First-principles data

[r2SCAN+rVV10 shifted to the HSE06 gap] RbPdVS4 (I4/mcm): refractive index extrapolated to infinite wavelength = 2.33, ε∞ = 5.41, real refractive index (589 nm) = 2.58, optical anisotropy Δn in the long-wavelength limit = 0.518, refractive-index anisotropy at 589 nm = 0.789, direct absorption edge (α = 1 μm⁻¹) = 2.73 eV
[r2SCAN] BaRhZn2 (Cmcm): Fermi-level density of states = 0.63 per eV per atom
[r2SCAN] MoRu3 (Imm2): average QTAIM atomic volume of Mo = 12.9 Å^3, average QTAIM atomic volume of Ru = 14.3 Å^3
[r2SCAN+rVV10] Cs8BeZr6Br20 (Fm-3m): EFG Vzz (Cs) = -10.6 ×10²¹ V/m², cesium electric field gradient (EFG) asymmetry parameter = 0.00, modulus of the cesium nuclear quadrupole coupling e²Qq/h = 0.879 MHz, highest Cs NQR frequency = 0.188 MHz, EFG Vzz (Be) = 0.00 ×10²¹ V/m², EFG Vzz (Zr) = -11.2 ×10²¹ V/m²